| Crystal | Case | Theory | Remark | Shortest adsorbate–surface Cl–Mo distance [Å] |
|---|---|---|---|---|
| adsorbed BCl3 on bare Mo(110) | molecularly adsorbed at 0.89 per nm² | rev-vdW-DF2 | at best metastable, as a reacted form is lower in r2SCAN+rVV10 | 2.55 |